First-principles data

DD-RSH-CAM gives O on the Ge site in zinc blende GeSi (remark: a less sure level; unreliable, as a larger cell changes the relaxation energy greatly) a mean phonon energy (electron capture at charge 0) of 38 meV.